formula & symmetry & theory & density of states within about 0.2 eV of the Fermi energy [states/eV per atom] \\
\hline
VNbWRu$_{3}$ & P4mm & r2SCAN & 0.861 \\